crystal; space group; method; mean atomic volume [Å3/atom]
Ho3Er3Ta4B20; P6/mmm; r2SCAN+rVV10; 10
Ti2Nb3O7(PO4)3; P2/c; r2SCAN; 12
Zn8Ge3SiO16; P-4; r2SCAN; 12
MoAlSi; Fdd2; r2SCAN+rVV10; 14